With r²SCAN shifted to the HSE06 gap, we obtain for α-AlLiO₂ a long-wavelength index of refraction of 1.67, an ε∞ of 2.80, an index of refraction n for 589 nm light of 1.68, a birefringence in the long-wavelength limit of 0.020, a birefringence Δn at 589 nm of 0.020 and a V-number of 89. Measurements on AlLiO2 (phase not stated) find a refractive index of 1.6223 (at 589 nm, middle principal value).